Calculated properties

compound	space group	case	theory	result	experiment
cadmium selenide	-	(110) thin film, thickness ~9 Å, Te replacing the outermost Se atoms	HSE06@PBE	CBM depth below vacuum 3.7 eV	-
GeSb2S2Te2	R3m, #160	two-dimensional (2D) nanosheet, 1-layer slab	DFT-LDA	cleavage energy 0.5 J m⁻²	-
Sr3P4	Fdd2	(010) surface, 12.9 Å film	rSCAN	CBM depth below vacuum 2.3 eV	-
NaCl-type calcium selenide	-	-	GW (G0W0 from PBE)	computed energy gap 3.5 eV	band gap 3.85 eV (NaCl type, single crystal, 2 K, indirect, X conduction band to Γ valence band)